Simulation summary

InSiTe3 (C2/m) | rev-vdW-DF2 | calculated minimum direct energy gap 0.49 eV
MoLiO2 (R-3m) | r²SCAN+U | calculated E_gap 3.54 eV
SbBr3 (R-3) | HSE06+D3 | heat of formation -0.61 eV per atom; vs expt.: SbBr3 (phase not stated): formation enthalpy -61.4 kcal/mol
MoHg2O4 (C2/c) | r²SCAN (remark: with a line 99% as strong at 157 cm⁻¹) | position of the strongest Raman peak between 120 and 400 cm⁻¹ 295 cm^-1
HoOBr (P4/nmm) | r²SCAN+D4 (remark: without LO-TO splitting) | top zone-centre optical mode 566 cm^-1
Zn3F7 (Pmmm) | r²SCAN+rVV10 | minimum plasma frequency over polarization directions 0.33 eV
PdPbS (P213) | r²SCAN+rVV10 | mass density 9.38 g/cm³ | cohesive energy per atom 3.99 eV per atom | total DOS at the Fermi energy 0.212 per eV per atom
LaCN2F (Cmcm) | HSE06 | static relative permittivity 15.0